Simulation summary

crystal  symmetry  case  functional  remark  result  experiment
PdCuBr6  C2/m  -  r²SCAN+rVV10  -  largest local magnetic moment (spin contribution) 0.483 μB  -
HfC2  Cmmm  -  DFT-r2SCAN  -  volume per atom 10.3 A^3/atom  -
Mn3Ge  P63/mmc  (10-11) surface, 9.0 Å film  DFT-PBEsol  doubtful  calculated band gap E_g 0.00 eV  bulk Mn3Ge (phase not stated): band gap = 0 eV (a metal, no gap)
TaNb15  Cmmm  neutral Nb vacancy (site 4 of 7), 32-atom cell, Nb-rich  DFT-PBEsol  -  defect formation energy 3.03 eV  -
Pt4Cu3Sn  I4/mmm, #139  -  optB88-vdW  -  density of states within about 0.2 eV of the Fermi energy 0.337 states/eV per atom  -
Au5Cu3  P4/mmm  Ag substituting for Cu (site 1 of 2), 8.33% Ag  GAM  -  density of states within about 0.4 eV of the Fermi energy 0.267 states/eV per atom  -
MgLaZn2In  I-4m2  (100) surface, 4.4 Å film  DFT-HSE06  -  electron work function 3.44 eV  -
WRh3  P6_3/mmc, #194  Pd_W, 1 in 6  optPBE-vdW  doubtful: it includes the strain energy of another functional's geometry  ΔE_sub 1.36 eV  -
Y3IrO  Cmcm, #63  (100) surface, 7.3 Å film  SevenNet-l3i5 (machine-learned potential)  -  γ_surf 0.60 J m-2  -
Y2NBi  -  (100) film, about 11 Å thick (on the ordered crystal's own axes), with Lu for the outermost Y  DFT-HSE06  doubtful: the k-points may have missed a band edge, or a crossing of bands  calculated min. direct gap 0.160 eV  -
ScNbPd6  P4/mmm, #123  Ni_Pd (next to 4 Nb and 8 Pd), 1 in 24  DFT-r2SCAN  -  lattice parameter along the a axis 3.933 Å; unit-cell parameter c 7.920 Å; average distance from the dopant site to its 12 nearest neighbors 2.726 Å; change in cell volume per atom -0.807 %  -
Nb3S4  P6_3/m, #176  Al_Nb, 1 in 12  DFT-r2SCAN  -  density of states within about 0.4 eV of the Fermi energy 0.295 states/eV per atom  -
Y3GeTe2  Immm, #71  (100) surface, 6.3 Å film  HISS  doubtful: it includes the strain energy of another functional's geometry  γ_surf 1.18 J m-2  -
SrHfO3  Cmcm, #63  Re_Sr (8-fold site), 1 in 8  WC  doubtful: it includes the strain energy of another functional's geometry  ΔE_sub 10.06 eV  -
Ta6NbVC4  P3m1, #156  -  DFT-r2SCAN  -  lattice parameter along the a axis 3.094 Å; unit-cell parameter c 19.55 Å  -
Mg2Cd2S3Te  P3m1, #156  -  DFT-HSE06  -  volume per atom 26.4 A^3/atom  -